Cu Σ7(111) twist GB with S_i at site 1 and O_Cu at the loose site by PET-MAD (a learned potential) => GB segregation energy E_seg per defect -0.237 eV, boundary energy γ 0.174 J/m2, excess free volume 0.672 Å
(110) twist boundary (Σ = 3) of copper with S occupying the spacious Cu site by PET-MAD (a learned potential, grain ang: 16, relaxed ang: 11) => GB segregation energy E_seg per defect -0.396 eV, boundary energy γ 0.53 J/m2, excess free volume 0.830 Å
Σ5 twist (100) grain boundary in Co, second form, with B in hole 1 and B in hole 2 and S in hole 3 by PET-OMATPES (a learned potential) => GB segregation energy E_seg per defect -1.99 eV, boundary energy γ -1.49 J/m2, excess free volume 0.740 Å
S for Ge in plane 3 (site 5, with 2 Ge and 2 Si as neighbours) at a contact of amorphous Ti0.50(Si,Ge)0.50 on Si0.5Ge0.5, wide sample 7 by r2SCAN (VASP, relaxed) => segregation energy with respect to a bulk site -1.66 eV, change in electron Schottky barrier height -0.296 eV, ΔV on dopant incorporation -4.40 Å3
O adsorbed on monolayer Mg on Au(111) by PET-MAD (a learned potential) => O chemisorption energy at 1/4 ML -5.13 eV, O adsorption energy (θ = 1/4 → 1/2 ML) -5.11 eV, differential O chemisorption energy (1/2 → 1 ML) -3.63 eV, perpendicular O vibrational frequency at 1/4 ML 388 cm-1
B hopping along O-Si⁴⁺-O in amorphous SiO2, model B (around 30: Si-O-Si 128° and 138°) at +8.0% strain by HSE06 (VASP, on relaxed structures) => E_final − E_initial for the jump -4.60 eV, energy barrier for the hop 0.454 eV
oxygen adsorbed on Re(0001) after dosing 10 L O2 at 450 K by kinetic Monte Carlo on PET-MAD (a learned potential) => Θ(O) 0.72 ML
Ru (10-13) grain boundary with S at interstitial site 1 and substitutional C at the tight site by PET-MAD (a learned potential) => GB segregation energy E_seg per defect 0.181 eV, excess free volume 1.23 Å
Sb in a void of the film (site 1, with 1 Ti, 4 Ge and 2 Si as neighbours) at a contact of amorphous Ti0.50(Si,Ge)0.50 on Si0.5Ge0.5, sample 11 by PET-MAD (a learned potential, unrelaxed) => segregation energy with respect to a bulk site 0.162 eV
As hopping along NH(for O)-Si⁴⁺-O at a Si(111)/SiO2 interface, model D (around 27: Si-O-Si 148° and 131°) by PET-MAD (a learned potential) => formation energy referenced to the atom in crystalline Si 5.82 eV, E_final − E_initial for the jump -0.482 eV
pathway for GaI insertion into the H3Sn-SnH3 bond by MP2 (Psi4) => insertion barrier relative to separated reactants 90.55 kJ mol⁻¹, ΔE_rxn -42.57 kJ mol⁻¹, singlet-triplet energy difference of the attacking reactant 305.83 kJ mol⁻¹
In for Si in plane 3 (site 4, with 1 Ti and 4 Si as neighbours) at a contact of amorphous Ti0.50Si0.50 on Si, sample 23 by HSE06+SOC => segregation energy with respect to a bulk site -1.05 eV, change in electron Schottky barrier height 0.312 eV
oxygen adsorbed on Ru(0001) after dosing 1.5 L O2 at 200 K by BEEF-vdW (VASP) => differential O adsorption energy at the final coverage -2.12 eV, adsorption energy averaged over all adsorbed O atoms -2.39 eV
O-to-O hopping of Tl around Si⁴⁺ in model A of the Si(001)–SiO2 interface (site 24, Si–O–Si = 148° and 119°) by PET-MAD (a learned potential) => E_final − E_initial for the jump -3.18 eV, energy barrier for the hop 0.0414 eV
oxygen adsorbed on Mo(110) after dosing 1 L O2 at 450 K by kinetic Monte Carlo on the mean of r2SCAN and BEEF-vdW => Θ(O) 0.095 ML
Al substituting for Si in atomic layer 2 of the interface between amorphous Ti0.62Si0.38 and Si (site 3, coordinated by 1 Ti and 4 Si, sample 1) by DFT-r2SCAN => ΔV on dopant incorporation 3.81 Å3, energy retained once the dopant has been removed 0.00041 eV, absolute residual volume change after dopant removal 0.19 Å3
C hopping along O-Si⁴⁺-O in amorphous SiO2, model A (around 100: Si-O-Si 144° and 140°) at +0.2% strain by PET-MAD (a learned potential) => E_final − E_initial for the jump -0.215 eV, energy barrier for the hop 2.44 eV
Sb substituting for Si in atomic layer 1 of the interface between amorphous Ti0.50Si0.50 and Si (site 4, coordinated by 2 Ti and 2 Si, sample 8) by PET-MAD (a learned potential, unrelaxed) => segregation energy with respect to a bulk site -1.66 eV
reaction of F2(HO)Si-OCH3 with one HF molecule by ωB97M-V (Psi4, def2-TZVPD) => energy barrier 0.479 eV, reaction energy -0.268 eV
C for Ge in the film (site 7, with 4 Ti and 1 Ge as neighbours) at a contact of amorphous Ti0.50Ge0.50 on Ge, sample 2 by PET-MAD (a learned potential, unrelaxed) => segregation energy with respect to a bulk site -0.722 eV
a (11-23) grain boundary in Ru with S in hole 3 and its tight atom taken out by PET-MAD (a learned potential) => GB segregation energy E_seg per defect -0.832 eV, boundary energy γ 1.97 J/m2, excess free volume 0.865 Å
oxygen on W(110), after 10 L of O2 at 250 K by kinetic Monte Carlo on BEEF-vdW (Quantum ESPRESSO) => Θ(O) 0.88 ML
Σ11(113) boundary of cobalt with N solute in interstice 1 by PET-OMATPES (a learned potential, grain ang: 20, relaxed ang: 14) => GB segregation energy E_seg per defect -0.174 eV, boundary energy γ 0.298 J/m2, excess free volume 0.434 Å
oxygen adsorbed on Ir(111) after dosing 100 L O2 at 300 K by BEEF-vdW (VASP) => differential O adsorption energy at the final coverage -0.624 eV, adsorption energy averaged over all adsorbed O atoms -1.26 eV
O2 on a one-atom-thick Au overlayer on Nb(110) (strained by +4%, O adatoms at 1/4 ML) by PET-MAD (a learned potential) => O2 dissociation barrier 0.12 eV, adsorption energy of dissociatively adsorbed O2 -0.944 eV
the reaction of HF and CH3OH with F3Si-OSiF3 by OrbMol (a learned potential, on PBE0 structures) => energy barrier -0.084 eV, reaction energy -0.178 eV
oxygen on Nb(110) at +2% strain by BEEF-vdW (Quantum ESPRESSO) => O chemisorption energy at 1/4 ML -4.93 eV, O adsorption energy (θ = 1/4 → 1/2 ML) -4.65 eV, Φ(1/4 ML) − Φ(clean) -0.09 eV, perpendicular O vibrational frequency at 1/4 ML 457 cm-1
a-Ti0.33Si0.67/Si (contact sample 1, dopant: Ga_Si, plane 4, site 1, NN: 4 Si) by r2SCAN (VASP, unrelaxed) => segregation energy with respect to a bulk site -0.212 eV, change in electron Schottky barrier height 0.637 eV
O on 2 ML Re/Ti(0001) by BEEF-vdW (Quantum ESPRESSO) => O chemisorption energy at 1/4 ML -3.76 eV, O adsorption energy (θ = 1/4 → 1/2 ML) -3.65 eV, differential O chemisorption energy (1/2 → 1 ML) -3.19 eV, Φ(1/4 ML) − Φ(clean) 0.04 eV
Ge hopping along Si⁴⁺-O-Si⁴⁺ in amorphous SiO2, model G (across 21: Si-O-Si 130°) by HSE06 (VASP, on a learned potential's structure) => E_final − E_initial for the jump -0.269 eV, energy barrier for the hop 1.13 eV
boron replacing silicon at site 1 (surrounded by 1 Ge and 3 Si) in atomic layer 3 of sample 3 of an amorphous Ti0.33(Si,Ge)0.67 contact on Si0.5Ge0.5 by r2SCAN (VASP, relaxed) => segregation energy with respect to a bulk site -0.109 eV, change in electron Schottky barrier height 0.773 eV, ΔV on dopant incorporation -10.0 Å3
oxygen on Zr(0001), after 1 L of O2 at 400 K by PET-MAD (a learned potential) => differential O adsorption energy at the final coverage -7.05 eV, adsorption energy averaged over all adsorbed O atoms -7.14 eV